DFT results

transition-state theory on optB88-vdW//r²SCAN+rVV10 predicts that the reaction [C4H12NSi]* + Mo(C6H6)2 → [C4H12NSi]Mo(C6H6)* + C6H6 at a full inhibitor layer of bis(dimethylamino)dimethylsilane (bound by SiMe2(NMe2)2 + H* → SiC4H12N* + C2H7N; 2.1 per nm²) on a-SiO₂ with a surface OH coverage of 4.1 per nm² (surface cell area 1.45 nm², p = 10 Pa) (remark: not checked against measurements; a structure isn't fully relaxed; from a constrained structure, not a true saddle; one patch of a glass that a learned potential made; the slab has a lower form; with estimated vibrations) has a log10 of the fraction of impinging molecules that react at 250 °C of -18.4.

transition-state theory with Eckart tunneling on ωB97M-V//ωB97X-D3(BJ) gives the gas-phase ligand-exchange reaction TiI₄ + BCl₃ → TiClI₃ + BCl₂I (remark: not checked against measurements) a log10(k∞/k_coll) at 100 °C of -12.4, a log10(k∞/k_coll) at 200 °C of -10.8, a log10(k∞/k_coll) at 300 °C of -9.7 and a log10(k∞/k_coll) at 400 °C of -8.9.

transition-state theory on optB88-vdW//r²SCAN+rVV10 gives the reaction O-H* + Hf(NMe2)4 → O-Hf(NMe2)3* + HNMe2 (Hf(NMe2)4 = tetrakis(dimethylamido)hafnium) at a full inhibitor layer of trimethoxy(propyl)silane (bound by Si(nPr)(OMe)3 + H* → SiC5H13O2* + CH4O; 1.8 per nm²), less one molecule per cell, on TiN(111), with a full layer of O in the places of the next N, and H on one O in three (1.62 nm² cell, gas at 10 Pa) (remark: not checked against measurements; an upper limit; with estimated vibrations) a log10 of the fraction of impinging molecules that react at 250 °C of 0.0.

transition-state theory with Eckart tunneling on ωB97M-V//ωB97X-D3(BJ) gives the gas-phase ligand-exchange reaction BCl₃ + Zn(C₂H₅)₂ → BCl₂CH₂CH₃ + Zn(C₂H₅)Cl (remark: not checked against measurements) a log10(k∞/k_coll) at 100 °C of -7.9, a log10(k∞/k_coll) at 200 °C of -7.4, a log10(k∞/k_coll) at 300 °C of -7.1 and a log10(k∞/k_coll) at 400 °C of -6.8.

transition-state theory with Eckart tunneling on ωB97M-V//ωB97X-D3(BJ) predicts that the gas-phase ligand exchange Ru(CH3)Cp(CO)2 + SiH2Cl2 → RuCpCl(CO)2 + SiH2ClCH3 (remark: not checked against measurements; part of the path wasn't followed, so the barrier may be higher) has a log10(k∞/k_coll) at 100 °C of -23.3, a log10(k∞/k_coll) at 200 °C of -19.5, a log10(k∞/k_coll) at 300 °C of -17.1 and a log10(k∞/k_coll) at 400 °C of -15.4.

transition-state theory with Eckart tunneling on ωB97M-V//ωB97X-D3(BJ) predicts that the gas-phase ligand exchange MoF6 + Al(C2H5)3 → Mo(C2H5)F5 + Al(C2H5)2F (remark: not checked against measurements) has a log10(k∞/k_coll) at 100 °C of -7.1, a log10(k∞/k_coll) at 200 °C of -6.8, a log10(k∞/k_coll) at 300 °C of -6.6 and a log10(k∞/k_coll) at 400 °C of -6.4.

transition-state theory with Eckart tunneling on ωB97M-V//ωB97X-D3(BJ) predicts that the gas-phase addition Ta((CH3)3CN)(N(CH3)2)3 + SiH4 → TaH(SiH3NC(CH3)3)(N(CH3)2)3 (remark: not checked against measurements; may be far slower at low pressure) has a log10(k∞/k_coll) at 100 °C of -11.7, a log10(k∞/k_coll) at 200 °C of -10.3, a log10(k∞/k_coll) at 300 °C of -9.3 and a log10(k∞/k_coll) at 400 °C of -8.6.

transition-state theory on r²SCAN+rVV10 gives the reaction [O]* + Mo(CO)6 → [O]Mo(CO)5* + CO at a full inhibitor layer of CF3COOH (bound by CF3COOH → C2OF3* + O* + ½ H2; 3.4 per nm²) on bare W(110) (1.48 nm² cell, gas at 10 Pa) (remark: not checked against measurements; no saddle was found; the products lie above the transition state; with estimated vibrations) a log10 of the fraction of impinging molecules that react at 250 °C of -11.0.